Computed values

Formula & Space group & Case & Theory & Remark & ΔE_sub [eV] \\
\hline
CGeSi3 & R3m & substitutional gallium impurity at the silicon site (Ga(Si)) (site 3 of 6), substituted fraction x = 1/18 & r2SCAN+rVV10 & - & 0.60 \\
PdRh7 & Fm-3m & substitutional zinc impurity at the palladium site (Zn(Pd)), substituted fraction x = 1/4 & r2SCAN & - & -0.97 \\
As2Ga2In5P5 & Cm & substitutional tin impurity at the gallium site (Sn(Ga)) (next to 4 P), substituted fraction x = 1/6 & SCAN+rVV10 & doubtful: it includes the strain energy of another functional's geometry & 1.03 \\
AlMo3PtTi3 & R3 & substitutional cadmium impurity at the aluminum site (Cd(Al)), substituted fraction x = 1/4 & OFR2 & doubtful: it includes the strain energy of another functional's geometry & 1.54 \\